formula	symmetry	system	method	result
Zr4N3	R-3m	-	r²SCAN	density 6.952 g/cm³; mean distance to the nearest neighbour 2.285 Å; lattice constant a 3.264 Å; lattice constant c 31.61 Å; mean distance from the Zr site to its first shell of neighbours 2.295 Å
Ga2AlP3	Cm	Cm order with 39% unlike pairs	r²SCAN	density 3.532 g/cm³; mean distance to the nearest neighbour 2.359 Å; lattice constant a 14.32 Å; lattice constant b 3.849 Å; lattice constant c 9.197 Å; β of the conventional cell 105.9 °
SnTi2Te3Se3	P3m1	-	rev-vdW-DF2	density 5.898 g/cm³; mean distance to the nearest neighbour 2.694 Å; lattice constant a 3.751 Å; lattice constant c 19.27 Å; mean distance from the Ti site to its 6 nearest neighbours 2.688 Å
AgCu7	Fm-3m	-	PBEsol	density 9.485 g/cm³; mean distance to the nearest neighbour 2.577 Å; lattice constant a 7.288 Å; mean distance from the Ag site to its 12 nearest neighbours 2.577 Å
NbPt7	Fm-3m	-	PBEsol	density 19.86 g/cm³; mean distance to the nearest neighbour 2.783 Å; lattice constant a 7.872 Å; mean distance from the Pt site to its 12 nearest neighbours 2.783 Å
CaPdCuGa2	I-4m2	at 2.5 GPa	r²SCAN	density 6.488 g/cm³; mean distance to the nearest neighbour 2.613 Å
Lu6In2O	Fm-3m	-1% biaxial strain in the (001) plane	r²SCAN	density 10.44 g/cm³; mean distance to the nearest neighbour 2.552 Å; shortest distance from In to its first shell of neighbours 3.294 Å; longest distance from In to its first shell of neighbours 3.326 Å; strain normal to the (001) plane 0.908 %
CaTl2Se2O8	R-3m	-	HSE06	density 5.601 g/cm³; mean distance to the nearest neighbour 1.835 Å; lattice constant a 5.733 Å; lattice constant c 22.95 Å; mean distance from the Ca site to its 6 nearest neighbours 2.487 Å
Nb4CrMoB4	P4/m	-	r²SCAN	density 7.904 g/cm³; mean distance to the nearest neighbour 2.194 Å; lattice constant a 6.025 Å; lattice constant c 3.258 Å; mean distance from the Mo site to its 12 nearest neighbours 2.665 Å
Mn2FeAs	F-43m	+1% biaxial strain in the (110) plane	PBEsol	density 8.825 g/cm³; mean distance to the nearest neighbour 2.432 Å; shortest distance from Fe to its first shell of neighbours 2.430 Å; longest distance from Fe to its first shell of neighbours 2.470 Å; strain normal to the (110) plane -0.863 %
Ag2CdSiSe2Te2	Cm	-	HSE06	density 5.572 g/cm³; mean distance to the nearest neighbour 2.497 Å; lattice constant a 12.45 Å; lattice constant b 8.581 Å; lattice constant c 8.584 Å; β of the conventional cell 90.83 °
ordered GeSe0.25S0.75	P1	-	r2SCAN+rVV10	density 3.982 g/cm³; mean distance to the nearest neighbour 2.426 Å; lattice constant a 7.028 Å; lattice constant b 7.590 Å; lattice constant c 7.593 Å